Computed values

We ran DFT (PBEsol) on Ti substituting for Sn in AgBiSnS4 (space group Imma) (1 in 4) and found that its calculated energy separation between the highest filled and lowest empty states is 0.000 eV. When the (11-20) surface of CdHg2Zn2S5 (space group R3m) (6.0 Å film) is calculated with PBEsol+D3(BJ), the ionisation energy is 5.91 eV. When a neutral Sr interstitial in SrRh6GeAs3 (space group P-6m2) (33-atom cell) is calculated with r2SCAN meta-GGA, the largest atomic shift in the host crystal is 1.233 Å. We ran DFT (PBEsol) on Pb4CdTe2S3 (space group Immm) (remark: doubtful: the cell and its end members may not have kept one structure) and found that its ΔE_mix vs. Immm Pb4CdTe5 and Immm Pb4CdS5 is 38.24 meV per atom. When Bi substituting for Sn in CuAlSnSe4 (space group I-4) (1 in 5) is calculated with r2SCAN meta-GGA, the length of lattice vector a is 5.605 Å, the lattice constant c is 11.32 Å, the mean dopant-site bond length (CN = 4) is 2.754 Å and the volume change per atom is 1.028 %. We ran HSE06 hybrid DFT on a (0001) surface slab of NbCo3 (thickness of about 14 Å, with substitution of the outermost Co by Cu) and found that its net magnetization is 0.27 μB per atom. We ran AM05 on substitutional Ni on the Cu site (Ni(Cu)) in TaPtCu4 (space group F-43m) (sublattice concentration 1/16) and found that its DOS within ~0.4 eV of EF is 0.467 states/eV per atom. We ran HSE06 hybrid DFT on ordered NaNbSe1.5S0.5 (space group P3m1) and found that its conduction-band effective mass is 0.54 m_e. When a neutral vacant Ga site (Va(Ga)) (site 2 of 4) in Ga4Al4N7P (space group Cm) (simulation box of 32 atoms) is calculated with PBEsol+SOC (remark: doubtful: the moment doesn't fit the electron count, so bands are partly filled on this k-mesh), the total spin magnetic moment of the cell is 1.989 μB, the largest atomic spin magnetic moment is 0.395 μB and the magnitude of the largest atomic orbital magnetic moment is 0.000 μB. When substitutional In on the Sn site (In(Sn)) in A15 Mo3Sn (sublattice concentration 1/8) is calculated with LDA (VWN), the DOS within ~0.4 eV of EF is 0.587 states/eV per atom. When Ti3Pt2NiSi3 (space group Imm2) is calculated with BEEF-vdW, the directional harmonic mean hole mass ⟨1/mh*⟩⁻¹ is 1.222 m_e. When a (010)-oriented PbSnSSe surface (space group Cm) (film 4.2 angstroms in thickness) is calculated with HISS, the calculated direct band gap is 2.147 eV.